Simulation summary

compound, space group, case, functional, remark, result
Nb5TaK2O16, "P1, triclinic", -, GGA-PBEsol, doubtful: the cell isn't fully relaxed, softest optical mode frequency at q = 0 (negative if unstable) 64.70 cm^-1; direction-averaged optical dielectric constant 5.293; polarization-averaged long-wavelength refractive index 2.301
Pd2B, "Pnnm, orthorhombic", "uniaxial strain ∥ [001]: +2%, transverse dimensions constant", GGA-PBEsol, without LO-TO splitting, highest optical phonon frequency at Γ 569 cm^-1
YSm2Zn, "P4mm, tetragonal", -, HISS, -, volume 35.0 A^3/atom
Ge2Sn3Si2C, "Amm2, orthorhombic", -, PBEsol+SOC, doubtful: it includes the strain energy of another functional's geometry, ΔH_mix relative to Ge2Si5C (Amm2) and Ge2Sn5C (Amm2) 140.9 meV/atom
Ni8YLaGe2, "Immm, orthorhombic", -, MACE-MPA-0 (machine-learned potential), -, transverse elastic wave velocity in the polycrystal 2.761 km/s; ΘD (elastic) 377.3 K
RuZrC, "P-62m, hexagonal", -, MS0, -, volume 12.6 A^3/atom
Ba3As2O8, R-3m, on the lattice of Ba3Ta2O8, r²SCAN, -, calculated band gap 4.66 eV
Rh5Mg, "R32, rhombohedral", -, GGA-PBEsol, -, D(E) averaged from about 0.2 eV below to about 0.2 eV above EF 1.423 states/eV per atom; G_Hill 98.87 GPa; E_Hill 259.6 GPa; elastic stiffness constant C11 374.8 GPa; elastic stiffness constant C12 155.2 GPa; elastic stiffness constant C13 153.5 GPa